DFT results

When ordered RuBr0.5Cl2.5 [Pmmn] is calculated with r²SCAN+rVV10, the unscreened plasma frequency is 2.18 eV, the root-mean-square Fermi velocity is 2.77 ×10⁵ m/s, the electrical resistivity times electron MFP is 34.3 ×10⁻¹⁶ Ω m², the minimum unscreened plasma frequency is 0.79 eV, the max. plasma freq. is 3.59 eV and the figure of merit ρλ along the optimal transport axis is 14.3 ×10⁻¹⁶ Ω m².
When CrSn2V3(PO4)6 [P1] is calculated with r²SCAN+U, the elastic stiffness constant C45 is -1.4 GPa, the elastic stiffness constant C46 is 2.2 GPa and the elastic stiffness constant C56 is -7.7 GPa.
When Ca2Ir12P7 [P-3] is calculated with DFT-r2SCAN, the volume per atom is 14.7 Å³/atom.
We ran DFT-r2SCAN on MoNiPd [Imm2] and found that its size of the Ni NMR quadrupolar coupling CQ is 10.4 MHz, its highest Ni NQR frequency is 5.72 MHz, its EFG tensor eigenvalue Vzz for Pd is -4.56 ×10²¹ V/m², its EFG asymmetry (Pd) is 0.52, its size of the Pd NMR quadrupolar coupling CQ is 72.7 MHz and its highest Pd NQR frequency is 20.8 MHz.
We ran r²SCAN shifted to the HSE06 gap on As2CsH2O8Sc [P-1] and found that its 589 nm refractive index along an indicatrix axis inclined at 26° to a is 1.67, its refractive index at 589 nm at 49° to the c axis is 1.70 and its refractive index at 589 nm for light polarized at 40° to b is 1.72.
We ran DFT-r2SCAN on Cu3PtSc4 [P4/mmm] and found that its absorption cross section per unit volume of a small sphere in water from 400 to 700 nm is 28 μm²/μm³ and its absorption cross section per unit volume of a small sphere in water from 700 to 1350 nm is 8.3 μm²/μm³.
We ran r²SCAN+U on LuYCr2O8 [F222] and found that its CBM effective mass is 4.00 mₑ.
When Ag5Al3 [Pmm2] is calculated with DFT-r2SCAN, the orbital-resolved DOS at EF for Ag 4d (eV⁻¹ per Ag atom) is 0.051 and the orbital-resolved DOS at EF for Al 3p (eV⁻¹ per Al atom) is 0.35.